Simulation summary

Calculations on an In atom (neighbours O at 2.10, 2.11, 2.15, 2.20 and 2.27 Å; nearest metal Zn at 3.03 Å; 4.53 Å from the defect) at an O vacancy (charge +1; the missing O was bonded to 2 Ga and 1 Zn; nearest metals Ga at 1.7 Å, Zn at 1.9 Å, In at 2.8 Å, Ga at 2.8 Å and In at 3.4 Å) in InGaZnO4 (amorphous) with LAK on r2SCAN geometries (remark: not checked against measurements; a learned potential made the glass; the isotropic part lacks core polarization; this form is never the stable one in HSE06) yield an isotropic ¹¹⁵In HFCC of 105 MHz, a principal value of A(¹¹⁵In) with the smallest magnitude of 101 MHz, an intermediate-magnitude principal value of the ¹¹⁵In hyperfine tensor of 102 MHz and a principal value of A(¹¹⁵In) with the largest magnitude of 111 MHz.